DFT results

the gas-phase reaction Si(NMe2)3(OiPr) → Si(NMe2)3 + OiPr / ωB97M(2)//PBE0-D3(BJ) (remark: not checked against measurements) / bond-breaking enthalpy at 298 K: 519.2 kJ/mol
gas-phase reaction Hf(OMe)3(OEt) → Hf(OMe)3 + OEt / PBE0-D3(BJ) (remark: not checked against measurements) / bond-breaking enthalpy at 298 K: 462.6 kJ/mol / reaction entropy at 298 K and 1 bar: 208 J/(mol K)
gas-phase ion-pair formation e⁻ + Ga(O)Me → GaO⁻ + CH3⁺ + e⁻ / CCSD(T)//ωB97X-D3(BJ) (remark: not checked against measurements) / thermodynamic energy threshold E_thr at 0 K: 10.14 eV
InAs (F-43m) with Si on 6.25% of the As sites (1.1×10²¹ cm⁻³), periodic array of neutral dopants, at the undoped r2SCAN+rVV10 lattice, no spin-orbit coupling / r2SCAN meta-GGA (remark: the same calculation in HSE06 missed its lab check) / optical bandgap increase with E_F lowered rigidly in the undoped host bands to give the same hole count: 0.555 eV / rigid-band m*_opt of the dopant-free host at matched hole concentration: 0.499 m_e / unscreened plasma frequency ħω_p (rigid-band model of the undoped host, same hole density): 1.75 eV
Ru(0001) slab with an ordered (2×2) overlayer of O adatoms in threefold hcp positions (¼ monolayer), surface Ru atom (bonded to 9 Ru, and to 2 C of the adsorbate; 1.1 Å below the adsorbate-free surface's top heavy atom) beside intact adsorbed C2H4, areal coverage of 0.99 per square nanometer / PBEsol ΔSCF on r2SCAN+rVV10 geometries / Ru 3d5/2 binding energy (referenced to the Fermi level, calibrated to one measured line): 279.66 eV / ΔBE(Ru 3d5/2) vs. the substrate peak: -0.33 eV
Σ13 (320)[001] symmetric tilt grain boundary in fluorite NiSi2 / r2SCAN meta-GGA (remark: not checked against measurements; the cut leaves faces that lie above the crystal's plain ones) / work of separation, W_sep: 1.84 J/m^2
Cl-loss channel forming Hf(GeH₃)Cl₂⁻ in DEA to gaseous Hf(GeH₃)Cl₃ / B2GP-PLYP-D3(BJ)//ωB97X-D3(BJ) (remark: not checked against measurements; a ground state's spin is unsure) / thermodynamic energy threshold E_thr at 0 K: 4.12 eV
t-HfO₂ (space group P42/nmc) with 25% Zr placed in adjacent cation planes in turn, the planes perpendicular to c of the polar phase, Hf₂₄Zr₈O₆₄ periodic cell, no epitaxial constraint, relaxed lattice / DFT (PBEsol) (remark: the same calculation in r2SCAN+rVV10 missed its lab check) / energy referenced to the polar Pca21 structure: 63.1 meV per formula unit
a-GaZnO (Ga:Zn = 5:1), Ga atom (neighbours O at 1.88, 1.88 and 1.89 Å; nearest metal Ga at 2.80 Å; 2.16 Å from the defect) with the most spin in its sphere at an O vacancy holding one H (charge 0; as H on metal; the missing O was bonded to 3 Ga; nearest metals Ga at 1.7 Å, Ga at 2.2 Å, Ga at 2.4 Å, Ga at 3.1 Å and Zn at 3.5 Å) / LAK on r2SCAN geometries (remark: not checked against measurements; a learned potential made the glass; the isotropic part lacks core polarization; this form is never the stable one in HSE06) / isotropic average Tr(A)/3 of the ⁶⁹Ga hyperfine tensor: 4005 MHz / smallest-magnitude principal value of the ⁶⁹Ga hyperfine tensor: 3921 MHz / ⁶⁹Ga hyperfine tensor eigenvalue of second-largest magnitude: 3923 MHz / largest-magnitude principal component of the gallium-69 hyperfine interaction: 4172 MHz
β-Si3N4(0001) with 6.0 NH2 and 6.0 NH per nm², band of the antisymmetric N-H stretch of weakly hydrogen-bonded NH2 bonded to Si (5 modes per cell) at the reacting site before the step Mo(CO)6 → Mo(CO)5* + CO, 1.5 nm² cell / r2SCAN+rVV10 (remark: such values missed their lab check in r2SCAN+rVV10; rough for a hydrogen-bonded group) / anharmonic vibrational frequency in the Morse approximation: 3441 1/cm
ordered Hf₀.₅Zr₀.₅O₂ (space group Cmmm), substitutional indium impurity at the hafnium site (In(Hf)) / r2SCAN with HSE06 band edges + a polaron self-interaction correction (remark: the host's gap may be too narrow; this method missed its lab check) / transition level ε(0/1−) measured from the VBM: 0.66 eV / transition level ε(0/1−) measured down from the CBM: 4.64 eV
orthorhombic antipolar HfO₂ (space group No. 61, Pbca) containing barium on 3.12% of its cation sites and charge-balancing oxygen vacancies on 1.56% of its O sites, coherent with the (111) plane of the polar phase at +1% biaxial strain, in its own most stable orientation, one SQS supercell (Hf₃₁BaO₆₃) / r2SCAN meta-GGA (remark: not checked against measurements) / ΔE vs. polar Pca21 film: -10.9 meV per formula unit
ordered Ge₀.₂₅Si₀.₇₅ (space group P-4m2), zinc in an interstitial position (Znᵢ), chemically ordered alloy / r2SCAN with HSE06 band edges (remark: a further charge may be stable; a lower state may be missing; this method missed its lab check) / q_min (lowest stable charge state): 0.00 e
wurtzite ZnO (space group P63mc), Na on Zn's site next to interstitial H, charge 0, Cs symmetry, local vibrational mode: the highest of 4, mainly a stretch of O-H / r2SCAN meta-GGA / harm. freq.: 3576 1/cm / ω_harm (defect H → D): 2603 1/cm / harmonic vibrational frequency with ¹⁸O substituted for ¹⁶O at an O site 0.97 Å from the defect H atom: 3565 1/cm
adsorbed layer of CN on Al-terminated Al₃Ta(110), supercell area of 1.4 nm² / optB88-vdW//rev-vdW-DF2 (remark: not checked against measurements; the surface itself rearranges) / adlayer energy of formation normalized per adsorbate, 4.3 adsorbates per nm², reference gases CH₄, NH₃ and H₂: 1.92 eV / adlayer energy of formation normalized per adsorbate, 5.7 adsorbates per nm², reference gases CH₄, NH₃ and H₂: 1.94 eV
O-covered Cu(100) at a coverage of 1.0 O atoms/nm², starting from the clean surface, 1.01 nm² supercell / r2SCAN+rVV10 / number of back bonds broken in the simulation cell: 0.0